DFT results

Cl4 Cr1 Cu1 F1 in C2/c, no. 15
functional: r2SCAN+U
current spin polarization along the optimal direction: 0.0 %
maximal altermagnetic spin-splitting energy: 0.00 eV
average altermagnetic spin splitting: 0.000 eV
energy gain of the most stable altermagnetic configuration over the lowest non-altermagnetic one: -6.9 meV per magnetic atom

YbBrF in P4/nmm
functional: DFT-r2SCAN
formation enthalpy: -3.15 eV/atom

O5 Os1 Sr2 in C2/c, no. 15
functional: DFT-r2SCAN
largest site-resolved magnetic moment: 0.76 μ_B
μ0M: 0.00 T
min(E_non-FM) − EFM: -63 meV per magnetic atom

A15 V₃Rh
functional: DFT-r2SCAN
average binding energy of interstitial N: 1.35 eV/atom
volume increase of the N-filled structure relative to the unfilled host: 35.0 %
nitrogen uptake in atoms per formula unit: 3
energy of the N-filled structure relative to competing phases: 373 meV/atom
mean nitrogen binding energy in the N-filled host: 1.35 eV

F6 Mn1 Sc1 in C2/m, no. 12
functional: r2SCAN+U
remark: the magnetic order is undecided
largest site-resolved magnetic moment: 3.31 μ_B
μ0M: 0.31 T
min(E_non-FM) − EFM: 0.0 meV per magnetic atom

Be1 I4 In1 in P222, no. 16
functional: DFT-HSE06
computed E_gap: 2.92 eV

Mn4 Si1 Te2 in P4/nmm, no. 129
functional: r2SCAN+rVV10
largest site-resolved magnetic moment: 4.11 μ_B
μ0M: 0.00 T
min(E_non-FM) − EFM: -295 meV per magnetic atom

ReOsAl2 in P4/nmm
functional: DFT-r2SCAN
atomic volume: 13.9 Å³ per atom

Al1 Au1 La1 in Pnma, no. 62
functional: DFT-PBEsol
atomic volume: 22.2 Å³ per atom

Cd1 N3 O6 Rb1 in R3, no. 146
functional: DFT-r2SCAN
magnetization M: 0.00 Bohr magnetons per atom

AgSeO3 in Pnma
functional: DFT-r2SCAN
magnetization M: 0.20 Bohr magnetons per atom

I5 In2 Li3 in C2/m, no. 12
functional: r2SCAN+rVV10
magnetization M: 0.00 Bohr magnetons per atom